Calculated properties

interstitial oxygen in amorphous indium gallium zinc oxide (In:Ga:Zn = 2:3:1) by DFT (r2SCAN) (remark: a learned potential made the glass; not checked against measurements, and a related check on crystals missed) → σ[ε(0/-2)], site-to-site 0.23 eV, standard deviation over sites of the (0/-2) transition level above the valence band maximum 0.25 eV
an O vacancy holding one H in amorphous InGaZnO4 (cooled at 3 K/ps) by HISS (remark: a learned potential made the glass; not checked against measurements; leaves out sites that trap nothing; some of its traps are shallow in r2SCAN, and may ionise in a larger cell) → σ[ε(+1/-1)], site-to-site 0.31 eV, SD of the (+1/-1) CTL over sites, with any downhill hop taken in both charge states 0.26 eV